Simulation summary

PBEsol on HSE06 geometries run on monoclinic HfO₂ in P2₁/c, No. 14, pair made of a W-for-Hf substitution and a S-for-O substitution (WHf–SO), charge -1, spin 3/2, on the O site with 3 Hf at a mean 2.08 Å, about C1 symmetry, nucleus: O with 3 Hf at 2.04 to 2.11 Å, 3.0 Å from the atom with the most spin finished: isotropic ¹⁷O HFCC = -7.24 MHz, ¹⁷O anisotropic hfi parameter (A∥ − a)/2 = -1.32 MHz, ¹⁷O quadrupole coupling constant = 2.26 MHz, site spin magnetisation (Voronoi-cell integration) = 0.045 electrons